Computed values

r2SCAN+rVV10 run on Mg-substituted wurtzite ZnO (25% of all cation sites) with substitution limited to every second c-plane cation layer, supercell of Zn36Mg12O48, σij = 0 for all components finished: effective coordination number of Zn = 4.0, mean bond length of Zn = 1.970 Å, effective coordination number of Mg = 4.0, mean bond length of Mg = 1.960 Å, effective coordination number of O = 4.0, mean bond length of O = 1.967 Å
r2SCAN+rVV10 run on wurtzite ZnO with Ti on 2.08% of the cation sites and compensating vacancies on 2.08% of the cation sites, stress-free, one quasi-random Zn46TiO48 cell finished: effective coordination number of Zn = 4.0, mean bond length of Zn = 1.964 Å, effective coordination number of Ti = 3.9, mean bond length of Ti = 1.831 Å, effective coordination number of O = 3.9, mean bond length of O = 1.960 Å
r2SCAN+rVV10 run on NaCl-type ZnO with Cd substituting 16.7% of the cations, fully relaxed, single Zn40Cd8O48 SQS finished: effective coordination number of Zn = 5.9, mean bond length of Zn = 2.139 Å, effective coordination number of Cd = 5.9, mean bond length of Cd = 2.271 Å, effective coordination number of O = 5.8, mean bond length of O = 2.156 Å
r2SCAN+rVV10 run on ZB ZnO containing scandium dopants on 4.17% of cation sites and compensating cation vacancies at a site fraction of 2.08%, fully relaxed, single Zn45Sc2O48 SQS finished: effective coordination number of Zn = 4.0, mean bond length of Zn = 1.965 Å, effective coordination number of Sc = 3.9, mean bond length of Sc = 1.979 Å, effective coordination number of O = 3.9, mean bond length of O = 1.966 Å